First-principles data

Q: What does DFT-r2SCAN give for a Schottky pair in caesium iodide (CsCl-type) (remark: not checked against measurements)?
A: The formation energy with the defects far apart and fully ionised is 1.26 eV.

Task: estimate the RPA+ on r²SCAN's orbitals result for V_Cl^0 in strontium dichloride (fluorite-type, net charge 0, unpaired electrons: 1) (remark: this method missed its lab check).
Answer: formation energy with respect to 1/2 Cl2 in the gas phase 4.99 eV